Calculated properties

r2SCAN+rVV10 predicts that melt-quenched amorphous C70H6Si24 (2.014 g/cm3) (remark: a learned potential made the glass; this method failed its lab check; its conductivities tend to be low) has a thermal conductivity (Allen-Feldman, 100 K) of 0.378 W/(m·K), a thermal conductivity (Allen-Feldman, 150 K) of 0.584 W/(m·K), a thermal conductivity (Allen-Feldman, 200 K) of 0.738 W/(m·K), a thermal conductivity (Allen-Feldman, 250 K) of 0.851 W/(m·K), a thermal conductivity (Allen-Feldman, 400 K) of 1.04 W/(m·K) and a thermal conductivity (Allen-Feldman, 500 K) of 1.11 W/(m·K).

r2SCAN+rVV10 predicts that amorphous Hf56Si29Sc15 oxide (remark: a learned potential made the glass; this method failed its lab check; its conductivities tend to be low) has a thermal conductivity (Allen-Feldman, 100 K) of 0.343 W/(m·K), a thermal conductivity (Allen-Feldman, 150 K) of 0.473 W/(m·K), a thermal conductivity (Allen-Feldman, 200 K) of 0.570 W/(m·K), a thermal conductivity (Allen-Feldman, 250 K) of 0.642 W/(m·K), a thermal conductivity (Allen-Feldman, 400 K) of 0.764 W/(m·K) and a thermal conductivity (Allen-Feldman, 500 K) of 0.804 W/(m·K).